Simulation summary

Q: What does HSE give for orthorhombic LaFeO3 (space group Pnma)?
A: The calculated lowest direct bandgap is 3.66 eV.

Task: estimate the HSE06+D3 result for monoclinic MgSe4V2 (space group C2/c).
Answer: calculated lowest direct bandgap 0.90 eV and mass per unit volume 5.28 g/cc

Task: estimate the r²SCAN+rVV10 result for GaSiAsO5 (space group P21).
Answer: calculated lowest direct bandgap 4.22 eV

Task: estimate the HSE result for LiIn2RuO6 (space group R3).
Answer: calculated lowest direct bandgap 2.59 eV

Q: What does r²SCAN+U give for orthorhombic FFeO (space group Pnma)?
A: The calculated lowest direct bandgap is 2.93 eV.

Q: What does HSE give for monoclinic AuBa2F3MnTe2 (space group C2/m)?
A: The calculated lowest direct bandgap is 1.90 eV.

Q: What does HSE give for ZnO (space group F-43m)?
A: The calculated lowest direct bandgap is 2.41 eV.
Experimentally, it has a band gap of 3.27 eV (zinc blende).

Q: What does HSE give for Ca5Si6O17·5H2O (space group Cm)?
A: The calculated lowest direct bandgap is 6.23 eV.